According to r2SCAN+rVV10, CsAgAlF6 [C2] has a formation energy of -2.8 eV/atom.
According to DFT (LDA), CsNaTa2O6 [Fm-3m] has a formation energy of -2.9 eV/atom.
At the DFT (PBEsol) level, Zr2RhP [Amm2] shows a formation energy of -1.1 eV/atom.
At the DFT (r2SCAN) level, MgRh2NiC [P4/mmm] shows a formation energy of -0.3 eV/atom.
According to r2SCAN+D3(BJ), TiZrTaS6 [P3m1] has a formation energy of -1.5 eV/atom.
According to PET-OMat-S (machine-learned potential), LaRhP [I41md] has a formation energy of -1.3 eV/atom.
According to DFT (LDA), Zr2Ni2Sn [Cmmm] has a formation energy of -0.6 eV/atom.
According to r2SCAN+rVV10, MoSbAs [Cmc21] has a formation energy of 0.0 eV/atom.
According to DFT (r2SCAN), VAl [R-3m] has a formation energy of -0.1 eV/atom.
According to MACE-MPA-0 (machine-learned potential), Ta2W2Ti [I4mm] has a formation energy of 0.0 eV/atom.
At the DFT (PBEsol) level, YWN3 [Ama2] shows a formation energy of -1.1 eV/atom.
At the r2SCAN-L level, V4GaSnC2 [P-6m2] shows a formation energy of -0.4 eV/atom.
At the rVV10 level, V4Se4Br3Cl [Cm] shows a formation energy of -0.9 eV/atom.
At the r2SCAN+rVV10 level, Ga4AlN5 [R3m] (remark: doubtful: it includes the strain energy of another functional's geometry) shows a formation energy of -0.9 eV/atom.
According to DFT (r2SCAN), SrCa2Ga [P4/mmm] has a formation energy of -0.2 eV/atom.
According to PET-OMat-S (machine-learned potential), YAg2Al [P63/mmc] has a formation energy of -0.3 eV/atom.
According to SevenNet-l3i5 (machine-learned potential), Sc2Sn [P63/mmc] has a formation energy of -0.6 eV/atom.
At the DFT (r2SCAN) level, MgBeZn4Se2Te4 [Cm] shows a formation energy of -0.7 eV/atom.
According to MS2, TiHfSb [I4/mmm] (remark: doubtful: it includes the strain energy of another functional's geometry) has a formation energy of -0.4 eV/atom.
According to RPA@r2SCAN, ZrIrP [F-43m] has a formation energy of -0.9 eV/atom.
According to SCAN+rVV10, YAgTe2 [P-421m] has a formation energy of -1.0 eV/atom.
According to hybrid DFT (HSE06), Mg5Pd [P4/mmm] has a formation energy of -0.3 eV/atom.
At the DFT (LDA) level, ZrPdAg2 [I4/mmm] shows a formation energy of -0.3 eV/atom.
According to hybrid DFT (HSE06), VWSe2Te2 [P3m1] (remark: doubtful: it includes the strain energy of another functional's geometry) has a formation energy of -0.5 eV/atom.